GaIn$_{3}$PSb$_{3}$ (#38) | MACE-MPA-0 (machine-learned potential) | polycrystalline longitudinal sound velocity: 3.656 km s⁻¹ | transverse elastic wave velocity in the polycrystal: 1.912 km s⁻¹ | Debye temperature Θ$_{D}$ from the average sound velocity: 200.0 K
GaSb | DFT (PBE) | polycrystalline longitudinal sound velocity: 3.972 km s⁻¹ | transverse elastic wave velocity in the polycrystal: 2.333 km s⁻¹ | Debye temperature Θ$_{D}$ from the average sound velocity: 247.7 K; vs experiment: longitudinal speed of sound 4.26 km/s (298 K), transverse speed of sound 2.52 km/s, Debye temperature 269 K (zincblende, calorimetric, low-temperature limit)
half-Heusler NiYSb | DFT (PBE) | polycrystalline longitudinal sound velocity: 4.875 km s⁻¹ | transverse elastic wave velocity in the polycrystal: 2.834 km s⁻¹ | Debye temperature Θ$_{D}$ from the average sound velocity: 336.8 K
In3GaAlP5 (Imm2) | DFT (PBEsol) | polycrystalline longitudinal sound velocity: 5.389 km s⁻¹ | transverse elastic wave velocity in the polycrystal: 2.971 km s⁻¹ | Debye temperature Θ$_{D}$ from the average sound velocity: 345.5 K
AlGa$_{4}$P$_{4}$As (#44) | DFT (PBEsol) | polycrystalline longitudinal sound velocity: 6.043 km s⁻¹ | transverse elastic wave velocity in the polycrystal: 3.496 km s⁻¹ | Debye temperature Θ$_{D}$ from the average sound velocity: 421.2 K
cubic perovskite HgCsCl$_{3}$ | PET-OMat-S (machine-learned potential) | polycrystalline longitudinal sound velocity: 2.989 km s⁻¹ | transverse elastic wave velocity in the polycrystal: 1.519 km s⁻¹ | Debye temperature Θ$_{D}$ from the average sound velocity: 160.5 K
NiFeMn (#107) | DFT (PBEsol) (remark: doubtful) | polycrystalline longitudinal sound velocity: 6.554 km s⁻¹ | transverse elastic wave velocity in the polycrystal: 3.754 km s⁻¹ | Debye temperature Θ$_{D}$ from the average sound velocity: 568.8 K
Sn$_{3}$SiC$_{4}$ (#215) | MACE-MPA-0+D3(BJ) (machine-learned potential) | polycrystalline longitudinal sound velocity: 6.481 km s⁻¹ | transverse elastic wave velocity in the polycrystal: 3.263 km s⁻¹ | Debye temperature Θ$_{D}$ from the average sound velocity: 446.8 K
GaAl$_{3}$InSb$_{5}$ (#6) | PET-OMat-S (machine-learned potential) | polycrystalline longitudinal sound velocity: 4.078 km s⁻¹ | transverse elastic wave velocity in the polycrystal: 2.319 km s⁻¹ | Debye temperature Θ$_{D}$ from the average sound velocity: 243.3 K
ZnCd$_{3}$Te$_{2}$S$_{2}$ (#35) | DFT (PBEsol) | polycrystalline longitudinal sound velocity: 3.751 km s⁻¹ | transverse elastic wave velocity in the polycrystal: 1.805 km s⁻¹ | Debye temperature Θ$_{D}$ from the average sound velocity: 199.8 K
rock-salt PbSe (Fm-3m) | WC | polycrystalline longitudinal sound velocity: 3.338 km s⁻¹ | transverse elastic wave velocity in the polycrystal: 1.873 km s⁻¹ | Debye temperature Θ$_{D}$ from the average sound velocity: 201.9 K; vs experiment: longitudinal speed of sound 3200 m/s, or 3.2 km/s (300 K, ultrasonic pulse-echo), transverse speed of sound 1760 m/s (NaCl type), Debye temperature 138 K (cubic, single crystal)
Ca$_{6}$N$_{2}$BiSb (#225) | optB88-vdW | polycrystalline longitudinal sound velocity: 5.392 km s⁻¹ | transverse elastic wave velocity in the polycrystal: 3.405 km s⁻¹ | Debye temperature Θ$_{D}$ from the average sound velocity: 390.4 K